Within hybrid DFT (HSE06), O_i near the a-Al2O3/a-InGa3Zn2O8 interface (1.9 Å into the amorphous InGa3Zn2O8 from interface 1, bonded to 2 Ga + 1 Zn at charge +1, bonded to 1 Ga + 1 In + 1 Zn at charge -2) (remark: one site in one model; a metastable level; the glass itself may hold the carrier; the defect moves or rebonds away from this site; its depth differs with its charge; this method missed its lab check) is found to have a trap energy E_T − E_V for the 0/-1 transition, with respect to the a-InGa3Zn2O8 valence band of 2.56 eV, a depth of the (0/-1) defect level below the conduction band edge of amorphous InGa3Zn2O8 of 0.30 eV, a trap energy E_T − E_V for the 0/-1 transition, with respect to the a-Al2O3 valence band of 2.31 eV and a depth of the (0/-1) defect level below the conduction band edge of amorphous Al2O3 of 3.13 eV. Within hybrid DFT (HSE06), an O vacancy with added S near the interface of amorphous HfO2 on amorphous InGa3Zn2O8 (0.2 Å into the amorphous HfO2 from interface 1) (remark: one site in one model; the glass itself may hold the carrier; the passivant doesn't stay bonded at the defect; the defect moves or rebonds away from this site; includes a wider rearrangement of the stack; an unsure charge correction; this method missed its lab check) is found to have a trap energy E_T − E_V for the +6/+4 transition, with respect to the a-InGa3Zn2O8 valence band of 2.60 eV.